Computed values

| formula | case | functional | remark | core-level Ga 2p binding-energy shift (relative to its element's mean in the defect-free film) [eV] |
|---|---|---|---|---|
| glassy InGaZnO4 | Ga atom (with a share of the trapped electrons; neighbours O at 1.92, 1.93 and 1.96 Å; nearest metal Zn at 2.49 Å; 1.6 Å from the defect) at an O vacancy holding one H (charge -1; as H on metal; the missing O was bonded to 2 Ga and 1 Zn; nearest metals Ga at 1.6 Å, Zn at 1.6 Å, Ga at 1.9 Å, Zn at 3.6 Å and Ga at 3.8 Å) | r2SCAN ΔSCF | not checked against measurements; a learned potential made the glass; metals trap two of the electrons, and in HSE06 such forms are almost never as stable as charge +1; includes a lasting rearrangement of the glass; without the cell's charged background, about 0.2 eV higher per unit of positive charge | -0.44 |